Calculated properties

compound	symmetry	case	method	remark	A_iso(¹³⁹La) [MHz]	anisotropic ¹³⁹La hyperfine coupling constant b (A∥ = a + 2b) [MHz]
hexagonal La2O3	P-3m1	Al on La's site next to interstitial H, charge 0, spin 1/2, about C1 symmetry, nucleus: La with 7 O at 2.33 to 2.80 Å and 1 H at 2.69 Å, with the most spin	HSE06	this charge is never the stable one; the cell is far too small for this state; the isotropic part lacks core polarization	53.0	10.5